| Formula | Space group | System | Method | Result |
|---|---|---|---|---|
| Li5La5Si4N12 | P-4b2, #117 | Li antisite on the La site, 2d site at (0, 0.5, 0.5) | DD-RSH-CAM | ε(-/2-) − Ev 1.30 eV; Ec − ε(-/2-) 2.70 eV |
| Sr2O(CN2) | R-3m, #166 | O antisite on the N site | r2SCAN with HSE06 band edges | ε(+/-) − Ev 3.00 eV; Ec − ε(+/-) 1.91 eV; ε(-/2-) − Ev 4.76 eV; Ec − ε(-/2-) 0.15 eV |